Computed values

According to AM05, Al4Rh2Ru4TiTa (I4mm, tetragonal) (remark: doubtful: it includes the strain energy of another functional's geometry) has a formation energy referenced to the P4mm phases of TiRu2RhAl2 and TaRu2RhAl2 of -12.63 meV per atom.
According to HSEsol, a Cl-for-Te substitution (ClTe) (next to 3 As and 3 Sn) in Sn2As2Te5 (P-3m1, trigonal) (sublattice concentration 1/20) has a calculated HOMO-LUMO energy gap ΔE_HL of 0.000 eV.
At the r2SCAN level, ordered Ta0.75Nb0.25C (Pm-3m, cubic) shows a density of electronic states g(E) within roughly 0.4 eV on either side of the Fermi level of 0.319 states/eV per atom and a formation energy referenced to the Fm-3m phases of NbC and TaC of 1.450 meV per atom.
At the HSE06 level, a (11-20)-oriented surface of AuPd2RhMg4 (R-3m, rhombohedral) (4.5 Å thick film) (remark: doubtful: it includes the strain energy of another functional's geometry) shows a surface energy σ of 1.09 J/m2.